Calculated properties

Within revPBE+D3(BJ), a free-standing 2D crystal of Sb2 Te3 (ε_biax = +1% in plane) is found to have an ionization potential (IP) of 4.9 eV.
A sheet of MoTe2 (+1.6% uniaxial strain in its plane, at right angles to a shortest lattice vector) was studied in r²SCAN, where its ionization potential (IP) equals 5.1 eV.
Within GGA-PBE, a free-standing 2D crystal of Ge1 Sb2 Se2 Te2 (remark: doubtful) is found to have an ionization potential (IP) of 5.7 eV.
Within HSEsol, a free-standing 2D crystal of Ge1 S1 Se1 (remark: doubtful: the step to a band edge, which was taken from another method's bands, may not hold here) is found to have an ionization potential (IP) of 6.4 eV.
A free-standing 2D crystal of Ge1 Se1 (ε_biax = +1.5% in plane) was studied in RPBE (remark: doubtful: it relaxed to a cell whose proportions differ from the given one's by over 8%), where its ionization potential (IP) equals 5.0 eV.